Computed values

When the reaction HI* → H* + I* on Mo(110) precovered with 10.7 O per nm² (1.12 nm² cell) is calculated with rev-vdW-DF2 (remark: this method missed its lab check on clean surfaces' barriers; the layer rearranges into a lower form than its reference; the layer has a lower arrangement that the search missed; the saddle is mainly another motion than the bond's breaking), the reverse reaction barrier with respect to separately adsorbed products is 2.06 eV. We ran r2SCAN+rVV10//rev-vdW-DF2 on the reaction BH3* → BH2* + H* on Rh(111) precovered with 1.3 acac per nm² (1.57 nm² cell, acac: acetylacetonate) (remark: the same calculation in rev-vdW-DF2 missed its lab check on clean surfaces' barriers; a bond is so stretched that an adsorbate may be little more than its pieces; the slab's lower magnetic state isn't used) and found that its reverse reaction barrier with respect to separately adsorbed products is 0.25 eV.